DFT results

Task: estimate the r²SCAN+rVV10 result for Ba2TeS4 (P2_1/m).
Answer: energy spacing of the two uppermost valence bands 0.00 eV

Task: estimate the r²SCAN+rVV10 result for Sr11Cd6Sb12 (C2/m).
Answer: energy spacing of the two uppermost valence bands 0.07 eV

Q: What does r²SCAN+rVV10 give for C8H9NO5S (P-1)?
A: The energy spacing of the two uppermost valence bands is 0.02 eV.

Q: What does DFT-r2SCAN give for KCN4HO5 (Cc)?
A: The energy spacing of the two uppermost valence bands is 0.00 eV.

Task: estimate the DFT-r2SCAN result for AgMgVO4 (I-4).
Answer: energy spacing of the two uppermost valence bands 0.27 eV

Q: What does r²SCAN+rVV10 give for Cs2BeS2 (P2_1/c)?
A: The energy spacing of the two uppermost valence bands is 0.00 eV.

Q: What does DFT-r2SCAN give for NaLi2RhCl6 (R3)?
A: The energy spacing of the two uppermost valence bands is 0.01 eV.

Task: estimate the r²SCAN+rVV10 result for Ca3SnBr8 (R-3m).
Answer: energy spacing of the two uppermost valence bands 1.24 eV

Task: estimate the DFT-r2SCAN result for beta-Ca(BH4)2 (P4_2/m).
Answer: energy spacing of the two uppermost valence bands 0.43 eV

Task: estimate the DFT-r2SCAN result for Cd2(BO3)F (Pnma).
Answer: energy spacing of the two uppermost valence bands 0.08 eV

Task: estimate the r²SCAN+rVV10 result for C15H20Cl2NRh (P21/m).
Answer: energy spacing of the two uppermost valence bands 0.00 eV

Q: What does DFT-r2SCAN give for Na2SiTeO6 (R3)?
A: The energy spacing of the two uppermost valence bands is 0.01 eV.